{"formula": "non-crystalline InGaZnO₄", "case": "O atom (neighbours Ga at 1.93 Å (which has 4 O), Ga at 1.99 Å (5 O), Zn at 2.11 Å (5 O), In at 2.17 Å (3 O); 3.02 Å from the defect) at an O vacancy holding one H (charge 0; as H on metal; the missing O was bonded to 1 In and 3 Zn; nearest metals In at 1.6 Å, Zn at 2.2 Å, Zn at 2.3 Å, Zn at 3.0 Å and In at 3.2 Å)", "xc": "HSE06 on r²SCAN geometries", "remark": "a learned potential made the glass; it may ionize in a larger cell; this form is never the stable one in HSE06", "net s spin on the atom (in its PAW sphere) [electrons]": 0.005, "net p spin on the atom (in its PAW sphere) [electrons]": 0.041}
{"formula": "diamond cubic Si", "sg": "Fd-3m", "case": "Sn on Si's site next to interstitial H, charge -1, C3v symmetry, local vibrational mode: the 2nd highest of 2, a bend or wag of H across its bond to Si, 2-fold degenerate", "xc": "HSE06 at r²SCAN's lattice", "harmonic wavenumber (64-site cell, one k-point) [cm-1]": 829}
{"formula": "NH₃* + O* → NH₂* + OH* on Ru(0001) (7.9 O/nm² precoverage)", "case": "A = 1.02 nm²", "xc": "optB88-vdW//rev-vdW-DF2", "remark": "the same calculation in rev-vdW-DF2 missed its lab check on clean surfaces' barriers; a lower minimum lies just before the saddle; no saddle was found on the path", "energy of the proposed path's top above the separately adsorbed reactants [eV]": 1.15}
{"formula": "antipolar Pbca HfO₂ (010) slab in vacuum (6 cation layers)", "case": "ε∥ = -3% (biaxial), both faces clean, (hkl) in the 10.0 × 5.2 × 5.0 Å setting", "xc": "r²SCAN+rVV10", "remark": "this method missed its lab check", "change from the bulk in the spacing between cation layers 1 and 2 (counted from the surface, mean of both faces) [%]": 1.5, "change from the bulk in the spacing between cation layers 2 and 3 (counted from the surface, mean of both faces) [%]": 0.4, "change from the bulk in the spacing between cation layers 3 and 4 (counted from the surface, mean of both faces) [%]": -0.3}
{"formula": "the reaction H2* → 2 H* on Mo(110) precovered with 8.9 Cl per nm²", "case": "1.12 nm² cell", "xc": "harmonic transition-state theory on RPBE//rev-vdW-DF2", "remark": "the layer rearranges into a higher form than its reference, and a lower one may exist", "log10 of the backward rate constant in s⁻¹ (300 °C, per site at unit coverages)": 6.6}
{"formula": "α-cristobalite SiO2(101) with 4.9 single silanols per nm²", "case": "band of the O-H stretch of weakly hydrogen-bonded OH bonded to Si (the higher in wavenumber of 2 such; one mode per cell) at the reacting site before the step Hf-O-H* + ZrCl4 → Hf-O-ZrCl3* + HCl (earlier: HfCl4 binds at O-H and loses Cl as HCl, then H2O replaces the grafted group's Cl with OH, releasing HCl (three times)), 1.6 nm² cell", "xc": "PBEsol", "remark": "such values missed their lab check in r2SCAN+rVV10", "harmonic wavenumber [cm-1]": 3590}
{"formula": "gas-phase reaction As(iPr)Cl2 → AsCl2 + iPr", "xc": "a collision-limit estimate on r²SCAN-D4//PBE0-D3(BJ)", "remark": "not checked against measurements", "log10 of an upper bound on the high-pressure rate constant in s⁻¹ (200 °C)": -4.4, "log10 of an upper bound on the high-pressure rate constant in s⁻¹ (300 °C)": -0.2, "log10 of an upper bound on the high-pressure rate constant in s⁻¹ (400 °C)": 2.7}
{"formula": "α-Al₂O₃", "sg": "R3̄c, rhombohedral", "case": "Ba substituting for Al (Ba_Al), net charge -1, off-centre Ba in the optimised geometry", "xc": "HSE06", "distance from Ba to O (the 3 nearest O among the neighbors of Ba and of its starting site) [Å]": 2.21, "stretching force constant between Ba and O (the 3 nearest O among the neighbors of Ba and of its starting site) [eV/Å²]": 15.0, "distance from Ba to O (the 4th to 6th nearest O among the neighbors of Ba and of its starting site) [Å]": 2.57, "stretching force constant between Ba and O (the 4th to 6th nearest O among the neighbors of Ba and of its starting site) [eV/Å²]": 3.3}
{"formula": "Cu(111) with 1/4 ML of substitutional Au in the topmost layer", "xc": "r²SCAN+rVV10", "remark": "the added element's arrangement is assumed", "d-band centre of top-layer Au relative to the Fermi level [eV]": -4.49, "d-band centre of top-layer Cu relative to the Fermi level [eV]": -2.69}
{"formula": "Hf(NH₂)Cl₄* → Hf(NH₂)Cl₃* + Cl* on Hf/N-terminated HfN(100)", "xc": "rev-vdW-DF2", "remark": "the program warned about an electronic state", "Hf-Cl distance in the transition state (breaking bond) [Å]": 3.31, "magnitude of the transition state's imaginary frequency (rigid slab) [cm-1]": 68, "net Bader charge on the adsorbate in the transition state [e]": -1.32, "zero-point correction to the forward barrier [eV]": -0.01}
{"formula": "zinc-blende GeSi", "sg": "F-43m", "case": "Cr on Ge's site, ordered model, neutral, 2 unpaired electrons, 1e20 defects/cm³", "xc": "r²SCAN + T-matrix and Boltzmann transport", "remark": "this method missed its lab check; leaves out scattering by the defect's spin or reorientation; the real, disordered material conducts heat much less well", "lattice thermal conductivity at 300 K (with only the defect's mass change) [W/(m K)]": 114, "lattice thermal conductivity at 300 K (with only the defect's force-constant change) [W/(m K)]": 54.5}
{"formula": "the reaction chain-C6* → CCCCC* + C* on Rh(111)", "case": "chain-C6: a chain of bare carbon atoms", "xc": "harmonic transition-state theory on rev-vdW-DF2", "remark": "this method missed its lab check on barriers", "log10 of the forward rate constant in s⁻¹ (200 °C)": -0.3, "log10 of the forward rate constant in s⁻¹ (300 °C)": 1.9, "log10 of the forward rate constant in s⁻¹ (400 °C)": 3.4, "log10 of the backward rate constant in s⁻¹ (300 °C, per site at unit coverages)": 0.6}